First-principles data

## KTlPdClBr<sub>3</sub> (Pm)
r2SCAN+SOC results
E<sub>form</sub>: -1.17 eV atom⁻¹